Computed values

We ran transition-state theory on r2SCAN+rVV10 on the reaction O-H* + SiH2I2 → O-SiHI2* + H2 on amorphous SiO2 with 4.1 OH per nm² (1.45 nm² cell, gas at 10 Pa) (remark: this method missed its lab check on sticking probabilities; one patch of a glass that a learned potential made; the slab has a lower form; with estimated vibrations) and found that its log10(r_net / s⁻¹) per site at 150 °C, competing reactions neglected is -8.4, its log10(r_net / s⁻¹) per site at 250 °C, competing reactions neglected is -7.0, its log10(r_net / s⁻¹) per site at 350 °C, competing reactions neglected is -6.1 and its log10(r_net / s⁻¹) per site at 450 °C, competing reactions neglected is -5.4. We ran transition-state theory on rev-vdW-DF2//r2SCAN+rVV10 on the reaction O-H* + MoO2Cl2 → O-MoO2Cl* + HCl at a full inhibitor layer of acetic acid (bound by AcOH + OH* → C2H3O2* + H2O; 5.4 per nm²), less one molecule per cell, on amorphous Al2O3 surface with an OH density of 7.2 nm⁻² (supercell area 1.11 nm², p_gas = 10 Pa) (remark: not checked against measurements; one patch of a glass that a learned potential made; the reference layer relaxed to a lower form; the slab has a lower form; with estimated vibrations) and found that its log10(r_net / s⁻¹) per site at 250 °C, competing reactions neglected is -4.9, its log10(r_net / s⁻¹) per site at 400 °C, competing reactions neglected is -4.0 and its log10(r_net / s⁻¹) per site at 550 °C, competing reactions neglected is -3.4. When the reaction Hf(NMe2)4 → HfC6H18N3* + C2H6N(H)* (in which the surface's O-H bond parts, with what it took from the surface in brackets; Hf(NMe2)4 = tetrakis(dimethylamido)hafnium) on surface-hydroxylated (-111)-oriented monoclinic HfO2 carrying 2.3 terminally bound and 2.3 bridged OH per nm² (supercell area 1.31 nm², p_gas = 10 Pa) is calculated with transition-state theory on optB88-vdW//r2SCAN+rVV10 (remark: r2SCAN+rVV10 missed its lab check on sticking probabilities; with estimated vibrations), the log10(r_net / s⁻¹) per site at 150 °C, competing reactions neglected is 1.2, the log10(r_net / s⁻¹) per site at 250 °C, competing reactions neglected is 3.3, the log10(r_net / s⁻¹) per site at 350 °C, competing reactions neglected is 3.9 and the log10(r_net / s⁻¹) per site at 450 °C, competing reactions neglected is 2.9. When the reaction O-H* + Ru(tmm)(CO)3 → O-Ru(CO)3(tmm·H)* (Ru(tmm)(CO)3 = tricarbonyl(trimethylenemethane)ruthenium) on β-Si3N4(0001) with 6.0 OH and 6.0 NH per nm² (1.50 nm² cell, gas at 10 Pa) is calculated with transition-state theory on HSE06-D3(BJ)//r2SCAN+rVV10 (remark: r2SCAN+rVV10 missed its lab check on sticking probabilities; a lower path may exist; the product can fall back, so it assumes a further step that takes 1 s; the slab has a lower form), the log10(r_net / s⁻¹) per site at 150 °C, competing reactions neglected is -10.2, the log10(r_net / s⁻¹) per site at 250 °C, competing reactions neglected is -10.0, the log10(r_net / s⁻¹) per site at 350 °C, competing reactions neglected is -10.7 and the log10(r_net / s⁻¹) per site at 450 °C, competing reactions neglected is -11.1. We ran transition-state theory on optB88-vdW//r2SCAN+rVV10 on the reaction MoO2Cl2 → MoO2Cl2* (between the inhibitors) at a full inhibitor layer of butanoic acid (bound by nPrCOOH → C4H7O* + O* + ½ H2; 3.9 per nm²) on bare (110) face of molybdenum (supercell area 1.54 nm², p_gas = 10 Pa) (remark: not checked against measurements; a lower path may exist; from a constrained structure, not a true saddle; the inhibitors move aside, over an unknown barrier; the top may be a constrained point on the way into the layer; with estimated vibrations) and found that its log10(r_net / s⁻¹) per site at 250 °C, competing reactions neglected is 1.8, its log10(r_net / s⁻¹) per site at 400 °C, competing reactions neglected is 0.2 and its log10(r_net / s⁻¹) per site at 550 °C, competing reactions neglected is -2.4. When the reaction [C7H5O]* + Ru(tmm)(CO)3 → [C7H5O]Ru(tmm)(CO)2* + CO (Ru(tmm)(CO)3 = tricarbonyl(trimethylenemethane)ruthenium) at a full inhibitor layer of benzaldehyde (bound by benzaldehyde → C7H5O* + ½ H2; 2.5 per nm²), less one molecule per cell, on bare (0001) face of ruthenium (supercell area 1.57 nm², p_gas = 10 Pa) is calculated with transition-state theory on rev-vdW-DF2//r2SCAN+rVV10 (remark: not checked against measurements; with estimated vibrations), the log10(r_net / s⁻¹) per site at 150 °C, competing reactions neglected is -14.1, the log10(r_net / s⁻¹) per site at 250 °C, competing reactions neglected is -11.7 and the log10(r_net / s⁻¹) per site at 350 °C, competing reactions neglected is -10.0. When the reaction 2 CH3S* → (CH3S)2 at a full inhibitor layer of methanethiol (bound by MeSH → CH3S* + ½ H2; 6.1 per nm²) on bare Cu(111) (1.48 nm² cell) is calculated with transition-state theory on r2SCAN+rVV10 (remark: this method missed its lab check on layers' densities and losses; with estimated vibrations), the log10(r_net / s⁻¹) per site at 150 °C, competing reactions neglected is -15.2, the log10(r_net / s⁻¹) per site at 250 °C, competing reactions neglected is -8.9, the log10(r_net / s⁻¹) per site at 350 °C, competing reactions neglected is -4.8 and the log10(r_net / s⁻¹) per site at 450 °C, competing reactions neglected is -1.8. We ran transition-state theory on rev-vdW-DF2//r2SCAN+rVV10 on the reaction Ru(tmm)(CO)3 → C7H5O3Ru* + H* (by C-H scission; Ru(tmm)(CO)3 = tricarbonyl(trimethylenemethane)ruthenium) at a full inhibitor layer of 3-hexyne (bound by hexyne → C6H9* + ½ H2; 3.4 per nm²), less one molecule per cell, on bare (110) face of tungsten (supercell area 1.48 nm², p_gas = 10 Pa) (remark: not checked against measurements; assumes that the H is carried off; with estimated vibrations) and found that its log10(r_net / s⁻¹) per site at 150 °C, competing reactions neglected is -0.7, its log10(r_net / s⁻¹) per site at 250 °C, competing reactions neglected is -1.2 and its log10(r_net / s⁻¹) per site at 350 °C, competing reactions neglected is -1.5.